When Na2AgPdO4 (P2/m) is calculated with HSE06, the sizes of the largest moments within atomic spheres (Ag) is 0.46 μB and the sizes of the largest moments within atomic spheres (O) is 0.26 μB.
We ran r²SCAN on CoHf3S6 (R-3) and found that its site moments (Co) is 1.83 μB.